Computed values

Crystal & Space group & Functional & Result \\
\hline
LaRuSbO6 & P312 & r²SCAN & theoretical density 6.09 g/cc; energy above the lowest-energy combination of other phases 37 meV atom⁻¹; E_coh 5.39 eV atom⁻¹ \\
Zr4Zn2O & C2/m & anisotropic Eliashberg theory in r2SCAN & superconducting transition temperature from anisotropic Eliashberg theory in r2SCAN, including any correction for spin-orbit coupling 6.6 K \\